{"compound": "RaN2", "space_group": "C2/c, #15", "system": "(010) in-plane biaxial strain of -1.5%", "method": "HSE06", "electronic density of states near the Fermi level (within about 0.2 eV) [states/eV per atom]": 0.306}
{"compound": "Sn2GePb", "space_group": "I-42d, #122", "system": "uniaxial strain ε = -0.75% along [001]", "method": "PBEsol", "volume per atom [Å^3/atom]": 32.7}
{"compound": "TiAu4", "space_group": "I4/m, #87", "system": "(001) in-plane biaxial strain of +1%", "method": "PET-MAD-S 1.6 (machine-learned potential)", "volume per atom [Å^3/atom]": 17.1}
{"compound": "LiMnAu2", "space_group": "Fm-3m, #225", "system": "parallel (FM) spin order", "method": "WC", "maximum site-projected spin moment [μB]": 3.888}